With r²SCAN, we obtain for a neutral lanthanum vacancy defect in La2RhZn [P21/m, no. 11] a net magnetic moment of the vacancy supercell relative to the pristine supercell of 0.00 μB.
With r²SCAN, we obtain for Mn4FeCo3 [Immm, no. 71] a formation energy from the elements of -0.17 eV atom⁻¹.